First-principles data

wurtzite AlN with Zn on 2.08% of the cation sites and O on 2.08% of the anion sites, stress-free, one quasi-random Al47ZnN47O cell / DFT (PBEsol) (remark: the same calculation in HSE06 missed its lab check) / theoretical band gap E_g (counting any defect levels) 3.83 eV